Ga<sub>2</sub>NSb (Cm, monoclinic) by PET-OMAD-S (machine-learned potential) (remark: without LO-TO splitting) → highest optical phonon frequency at Γ 609 cm-1
CdCN<sub>2</sub> (cadmium carbodiimide) (I-42d, tetragonal), +1.5% biaxial strain in the (100) plane by GGA-PBEsol (remark: without LO-TO splitting) → highest optical phonon frequency at Γ 2056 cm-1
Rb<sub>2</sub>KInBr<sub>4</sub> (P2/m, monoclinic), +2% uniaxial strain along [001] by r²SCAN (remark: without LO-TO splitting) → highest optical phonon frequency at Γ 119 cm-1
Pt<sub>9</sub>Al<sub>2</sub>In (P-3m1, trigonal) by PET-OMat-S (machine-learned potential) (remark: without LO-TO splitting) → highest optical phonon frequency at Γ 226 cm-1
CaCoMnGe<sub>2</sub> (I-4m2, tetragonal), +1.5% biaxial strain in the (001) plane by PET-OMat-S (machine-learned potential) (remark: without LO-TO splitting) → highest optical phonon frequency at Γ 274 cm-1
Pb<sub>2</sub>AlTaO<sub>6</sub> (Fm-3m, cubic) by GGA-PBEsol (remark: without LO-TO splitting) → highest optical phonon frequency at Γ 826 cm-1
CuIr3 (Cmmm), -2.4% uniaxial strain along [100] by PET-OMat-S (machine-learned potential) (remark: without LO-TO splitting) → highest optical phonon frequency at Γ 226 cm-1
W<sub>2</sub>CoNi (Pmm2, orthorhombic) by GGA-PBEsol (remark: without LO-TO splitting) → highest optical phonon frequency at Γ 263 cm-1
MgZnGeS<sub>4</sub> (I-4, tetragonal) by r²SCAN (remark: without LO-TO splitting) → highest optical phonon frequency at Γ 388 cm-1
TiNb<sub>2</sub>Mn<sub>3</sub> (P4/mmm, tetragonal) by SevenNet-l3i5 (machine-learned potential) (remark: without LO-TO splitting) → highest optical phonon frequency at Γ 294 cm-1
InGa<sub>3</sub>N<sub>2</sub>As<sub>2</sub> (P3m1, trigonal) by HSE06 (remark: without LO-TO splitting) → highest optical phonon frequency at Γ 630 cm-1
SrNiF<sub>6</sub> (R-3, rhombohedral), on the lattice of CaNiF6 by GGA-PBEsol (remark: without LO-TO splitting) → highest optical phonon frequency at Γ 650 cm-1
Zr<sub>2</sub>SnS<sub>6</sub> (P-3m1, trigonal) by r2SCAN+rVV10 (remark: without LO-TO splitting) → highest optical phonon frequency at Γ 359 cm-1
YIrRh<sub>2</sub>C (P4/mmm, tetragonal) by PET-OMat-S (machine-learned potential) (remark: without LO-TO splitting) → highest optical phonon frequency at Γ 512 cm-1
WCu2Al (P4mm) by MACE-MPA-0 (machine-learned potential) (remark: without LO-TO splitting) → highest optical phonon frequency at Γ 273 cm-1
HfFeNiSi<sub>2</sub> (I-4m2, tetragonal) by PET-OMat-S (machine-learned potential) (remark: without LO-TO splitting) → highest optical phonon frequency at Γ 510 cm-1